## K2AgUCl8 in P2/m
r2SCAN+U results
width of the fully spin-polarized energy window below the VBM: 0.01 eV
onset of opposite-spin states above the bottom of the conduction band: 0.48 eV

## Ni4AlSi in Pmc21, orthorhombic
r2SCAN meta-GGA results
reflectivity (450 nm): 46 %
reflectivity (550 nm): 56 %
reflectivity (633 nm): 60 %
reflectivity (650 nm): 61 %

## CsH2BrF8 in C2/m, monoclinic
r2SCAN meta-GGA results
average Bader volume per Cs atom: 37.0 Å^3
average Bader volume per H atom: 1.1 Å^3
average Bader volume per Br atom: 9.1 Å^3
average Bader volume per F atom: 16.6 Å^3

## K3ZrSe3 in C2/m, monoclinic
r2SCAN+rVV10 results
average net Bader charge per K atom: 0.81 e
average net Bader charge per Zr atom: 1.60 e
average net Bader charge per Se atom: -1.34 e

## Cu(NH3)2CO3 in P21/c
r2SCAN+rVV10 results
G-modulus: 14.1 GPa
Young's modulus (Y): 36.6 GPa
Poisson coefficient: 0.30
calculated density: 2.49 g cm⁻³
B: 29.6 GPa
elastic anisotropy index Aᵁ: 0.62

## AgGaGeS4 in P1, triclinic
r2SCAN meta-GGA results
elastic modulus c11: 79.6 GPa
elastic modulus c12: 22.2 GPa
elastic modulus c13: 21.4 GPa
elastic modulus c22: 55.3 GPa
elastic modulus c23: 15.3 GPa
elastic modulus c33: 65.2 GPa

## BaAgSb in P-6m2, hexagonal
r2SCAN+rVV10 results
hull distance: 33 meV per atom
cohesive energy: 3.62 eV/atom
calculated density: 6.46 g cm⁻³
spin-orbit-corrected formation energy per atom: -0.893 eV/atom

## GdFe5P3 in Pnma, orthorhombic
r2SCAN meta-GGA results
Gd 5d orbital occupancy per atom: 2.6
Gd 4f orbital occupancy per atom: 7.1
Gd 4f-band center vs. E_F (occupied states): -4.99 eV
Fe 3d orbital occupancy per atom: 6.8
Fe 3d-band center vs. E_F (occupied states): -3.03 eV
P 3p orbital occupancy per atom: 3.9

## Th3Co3Sb4 in I-43d, cubic
r2SCAN meta-GGA results
electric field gradient V_zz at Th: 16.3 ×10²¹ V/m²
Th quadrupolar asymmetry parameter η_Q: 0.00
unsigned quadrupole coupling constant (QCC) of Th: 1228 MHz
highest NQR transition frequency for Th: 368 MHz
electric field gradient V_zz at Co: -1.51 ×10²¹ V/m²
Co quadrupolar asymmetry parameter η_Q: 0.00

## Y3RhZn2 in Cmmm, orthorhombic
r2SCAN meta-GGA results
formation enthalpy: -0.6 eV/atom

## La3GeSb in Cmcm, orthorhombic
r2SCAN+rVV10 results
DOS at the Fermi level: 0.70 per eV per atom

## RbNaInCl3 in P21/m, monoclinic
r2SCAN+rVV10 shifted to the HSE06 gap results
static refractive index n(0): 1.73
optical permittivity ε_opt: 2.99
refractive index at a wavelength of 589 nm: 1.78
long-wavelength birefringence: 0.034
refractive-index anisotropy at 589 nm: 0.046
Abbe number: 19

## Ag4Al5 in C2/m, monoclinic
r2SCAN meta-GGA results
hyperbolic bandwidth: 0.00 eV
average interband ε₂ between 800 and 2500 nm: 69

## MnGa2O4 in I-4, tetragonal
r2SCAN+U results
spacing between the uppermost valence band and the next one of like spin: 0.58 eV

## Sc3IrIn3Ge2 in P-62m
r2SCAN meta-GGA results
remark: metallic, and in good metals electrons carry most of the heat
B/G: 1.75
longitudinal sound velocity v_L: 4.81 km s⁻¹
shear wave velocity: 2.74 km s⁻¹
mean acoustic wave velocity: 3.04 km s⁻¹
θ_Debye: 334 K
κ_min: 0.78 W/(m K)

## KTlBeF6 in P21/m
r2SCAN meta-GGA results
electric field gradient V_zz at Be: -0.152 ×10²¹ V/m²
Be quadrupolar asymmetry parameter η_Q: 0.89
unsigned quadrupole coupling constant (QCC) of Be: 0.194 MHz
highest NQR transition frequency for Be: 0.109 MHz